initially bare TiN(100), with N replaced by O at 2.8 per nm², recoil ejection of TiO2 from the surface, outward-normal kick to the whole TiO₂ group incl. shared ligands, 3 Ti-N and 8 O-Ti bonds to the surface, Ti 0.22 Å below the highest atom, 0.71 nm² cell, 0 K, one trajectory, 16.18 eV recoil by r2SCAN molecular dynamics => spin magnetic moment within the atom-centered spheres of the TiO₂ at 90.34 fs into the trajectory 0.47 μ_B, spin magnetic moment within the atom-centered spheres of the TiO₂ at 116.22 fs into the trajectory 0.33 μ_B, spin magnetic moment within the atom-centered spheres of the TiO₂ at 145.8 fs into the trajectory 0.07 μ_B, spin magnetic moment within the atom-centered spheres of the TiO₂ at 181.32 fs into the trajectory 0.02 μ_B